Formula	Symmetry	Case	Method	Remark	Result
hydrogen-passivated Si(100)-2×1 surface with a single H on every dimer atom	-	N atom (in a molecule with no bond to the surface; bonded to 2 C and Ta; N-C 1.45 Å, N-Ta 1.98 Å) of intact adsorbed Ta(NMe2)5, surface coverage 0.85 nm⁻²	r²SCAN on r²SCAN+rVV10 geometries	-	Bader charge of N (ground state) -1.28 e; Bader charge of N (with the core hole, counting its charge) -1.20 e; adsorbate's gain of Bader electrons with the core hole (which overstates the charge transfer) 0.09
wurtzite AlN	P63mc	Ge on Al's site next to S on N's site, charge 0	DFT (r2SCAN)	-	Bader charge of N (one atom 5.6 Å from the defect's centre) -2.42 e
non-crystalline Si₂N₂O with 1.7 NH₂, 3.4 OH and 3.4 NH terminations per nm²	-	surface N atom (bonded to 2 H, and to C of the adsorbate; 0.4 Å above the adsorbate-free surface's top heavy atom) beside reacted CO (turned into CH2NO (with NH2 from the slab, on Si)), surface coverage 0.85 nm⁻²	r²SCAN on r²SCAN+rVV10 geometries	one small patch, and a learned potential made the glass; the surface is metastable, as it has a lower form; other products may be lower	Bader charge of N (ground state) -1.39 e; Bader charge of N (with the core hole, counting its charge) -1.28 e
bare C54-TiSi2(001)	-	N atom (bonded to 2 C and W) of intact adsorbed W(NtBu)2(NMe2)2, coverage 0.64 per nm²	r²SCAN on r²SCAN+rVV10 geometries	the thin slab distorts; the surface is metastable, as it has a lower form; partly dissociated, with a bond stretched by over 18%; a bond of the surface opens	Bader charge of N (ground state) -1.21 e; Bader charge of N (with the core hole, counting its charge) -1.18 e; adsorbate's gain of Bader electrons with the core hole (which overstates the charge transfer) 0.71